Task: estimate the r²SCAN result for GaNb₂PbSb₂ in P4̄m2 (remark: without LO-TO splitting).
Answer: highest optical phonon frequency at Γ 219 1/cm

Task: estimate the PET-OMat-S (machine-learned potential) result for InNi₅ in C2/m.
Answer: lowest optical-branch frequency at the BZ center (negative for an imaginary mode) 103.3 1/cm

Task: estimate the HSE06 result for Ag2HgGeS3Se in Cm (remark: without LO-TO splitting).
Answer: highest optical phonon frequency at Γ 374 1/cm

Task: estimate the PBEsol result for AlNb₂HfC₄ in Pmmm.
Answer: electron-phonon resistivity at 300 K 25.9 uOhm cm

Q: What does HSE06 give for Hg₃MgTe₄ in I4̄2m?
A: The calculated band gap is 0.73 eV.

Q: What does r²SCAN give for In₂NAs in R3m?
A: The DOS near EF (about ±0.2 eV) is 0.160 states/eV per atom, the ⟨vF⟩ is 3.676 10⁵ m/s, the direction-averaged Drude plasma frequency is 1.902 eV, the ħω_p,ab is 2.098 eV, the ħω_p,c is 1.432 eV and the directionally averaged resistivity–mean free path product is 59.52 10⁻¹⁶ Ω m².

Task: estimate the r²SCAN result for Al₂CuAgTe₄ in I4̄ (+2% biaxial strain parallel to (100)).
Answer: calculated smallest direct gap 1.479 eV

Task: estimate the r²SCAN result for AgLiB₂Te₄ in I4̄.
Answer: V/N 23.9 Å^3/atom